* (10$\bar{2}$)-oriented Te$_{4}$S surface [C2]: r²SCAN+rVV10 surface energy γ 0.2 J/m^2